When Al3Ga4As7 (Cm) (Cm order with 48% unlike pairs) is calculated with MACE-MPA-0 (machine-learned potential), the compression modulus is 73 GPa.

When FeCo4Ni3 (P3m1) (+1.8% shear strain between [11-20] and [1-100]) is calculated with PET-OMat-S (machine-learned potential), the E(ε) − E(0) is 0.933 meV per atom and the stress in shear is 1.540 GPa.